Computed values

When Ag3AuAs4O12 (space group C2) is calculated with PBE+D4 (remark: doubtful: it includes the strain energy of another functional's geometry), the ΔH_mix relative to AgAsO3 (C2/c) and AuAsO3 (C2/c) is 12.66 meV per atom.